DFT results

Calculations on neutral loss of OH on electron ionization of gaseous H$_{3}$PO$_{3}$ (products: HOPHO⁺ + OH + 2 e⁻) (parent molecule: phosphonic acid) with PBE0-D3(BJ)//ωB97X-D3(BJ) (remark: not checked against measurements) yield a thermochemical threshold E$_{th}$(0 K) of 13.27 eV.

With r2SCAN-D4//ωB97X-D3(BJ), we obtain for the gas-phase dissociative ionization e⁻ + TaCl4(OEt) → TaCl4 + OEt⁺ (rearranged) + 2 e⁻ (remark: not checked against measurements) a thermochemical threshold E$_{th}$(0 K) of 10.47 eV.